First-principles data

YScAgCu(110) surface (space group P4mm, no. 99), t_film = 9.5 Å; HSE; electronic density of states near the Fermi level (within about 0.2 eV): 0.691 states/eV per atom
dimagnesium germanide (Mg2Ge) (space group P-62m, no. 189), (10-10) face, t_film = 6.2 Å; r²SCAN (remark: doubtful); electronic density of states near the Fermi level (within about 0.2 eV): 0.543 states/eV per atom
Sc3AsSe2(010) surface (space group C2/m, no. 12), t_film = 11.5 Å; vdW-DF2; electronic density of states near the Fermi level (within about 0.2 eV): 0.733 states/eV per atom
TiZnGa(11-20) surface (space group P-6m2, no. 187), t_film = 16.7 Å; HSE; electronic density of states near the Fermi level (within about 0.2 eV): 0.353 states/eV per atom
φ-AgIn2(100) surface (space group I4/mcm, no. 140), t_film = 10.2 Å; HSE; electronic density of states near the Fermi level (within about 0.2 eV): 0.371 states/eV per atom
MgAg3Zn3, (0001)-oriented film, thickness ≈ 9 Å, indices referred to the ordered cell, Au substituted for the outermost Ag; GGA-PBEsol; electronic density of states near the Fermi level (within about 0.2 eV): 0.382 states/eV per atom
Sc4Pt2CuZn, (11-20)-oriented film, t_film ≈ 9 Å, surface ∥ parent {110}_cubic, outermost Cu → Fe; WC; electronic density of states near the Fermi level (within about 0.2 eV): 0.793 states/eV per atom
BaGa2Si2 (space group Cmcm), (100) surface, 4.3 Å film; LDA (remark: doubtful); electronic density of states near the Fermi level (within about 0.2 eV): 0.575 states/eV per atom